Calculated properties

[r²SCAN] Mg4B6O12S (I-43m) (remark: signs depend on the cell's orientation): lattice-mediated part of the Pockels coefficient r41 = 0.43 pm/V
[GGA-PBEsol] Ca3Pd2Ga2 (Pbcm, orthorhombic): median phonon energy weighted by contribution to the resistivity at 77 K = 12 meV